crystal & space group & system & method & remark & result \\
\hline
Ti2N2O & P-3m1 & - & RPA@r2SCAN & - & formation energy -1.7 eV/atom \\
Hf2MoCd & P4/mmm & lattice fixed to that of Hf2MoIn & DFT (PBEsol) & - & C13 93.65 GPa; C33 140.2 GPa; C44 46.23 GPa; isotropic Poisson ratio (VRH) 0.327; polycrystalline P-wave velocity 3.926 km/s; speed of sound (shear waves, polycrystal) 1.989 km/s \\
AgH4C2N3Se2 & P2_1/c & lattice fixed to that of AgH4C2N3S2 & rVV10 & - & average electron effective mass 1.04 m_0 \\
Y3Sc2In2N7 & I4/mmm & - & PET-OMat-S+D3(BJ) (machine-learned potential) & - & bulk modulus B_0 169 GPa \\
Ag2MnGeSe4 & I-42m & - & DFT (PBEsol) & without LO-TO splitting & highest phonon wavenumber at q = 0 (without LO–TO splitting) 251 cm-1 \\
MgCd3Nb4Bi4 & Amm2 & - & PET-OMat-S (machine-learned potential) & - & lowest optical phonon frequency at Γ (imaginary shown as negative) 36.80 cm-1 \\
Pt5Ni4 & C2/m & - & PET-OMat-S (machine-learned potential) & without LO-TO splitting & highest phonon wavenumber at q = 0 (without LO–TO splitting) 209 cm-1 \\
Au6AgAl2 & Fmmm & - & r2SCAN meta-GGA & doubtful: it includes the strain energy of another functional's geometry & formation energy -0.2 eV/atom \\
Co3GaGe2 & P6/mmm & - & DFT (PBEsol) & - & speed of sound (shear waves, polycrystal) 3.396 km/s; θ_D from the mean sound velocity 473.5 K \\
Sn3Cd3S2Te4 & Pm & - & DFT (PBEsol) & - & formation energy -0.3 eV/atom \\
BaTi2O5 & Pnma & +1.5% (100) biaxial strain, out-of-plane dimension fixed & rigid-ion Morse (force field) & - & strain energy 5.414 meV atom⁻¹; average in-plane stress (tensile positive) 4.010 GPa \\
LaCrO4 & I4_1/a & - & PET-OMat-S (machine-learned potential) & - & VRH shear modulus G 39.34 GPa; Hill-averaged Young's modulus 106.3 GPa; C11 180.5 GPa; C12 107.9 GPa; C13 84.64 GPa; C33 160.2 GPa \\